| Compound | System | Functional | Remark | Arrhenius activation energy of the reaction from the adsorbed state at 250 °C [eV] | log10 of the first-order rate constant for reaction of the adsorbed species, in s⁻¹, at 250 °C | log10(k_rev/s⁻¹) at 250 °C | log10 of the reaction probability per surface collision at 250 °C |
|---|---|---|---|---|---|---|---|
| non-crystalline HfO₂ with 6.7 surface OH groups per square nanometer | reaction O-H* + Hf(NMe2)4 → O-Hf(NMe2)3* + HNMe2 (Hf(NMe2)4 = tetrakis(dimethylamido)hafnium) at a full inhibitor layer of butyl(dimethylamino)dimethylsilane (bound by SiMe2(nBu)(NMe2) + H* → SiC6H15* + C2H7N; 2.5 per nm²), less one molecule per cell,, 10 Pa gas pressure, 1.19 nm² cell | transition-state theory on optB88-vdW//r2SCAN+rVV10 | not checked against measurements; one patch of a glass that a learned potential made; with estimated vibrations | 0.05 | 12.6 | 7.5 | -3.7 |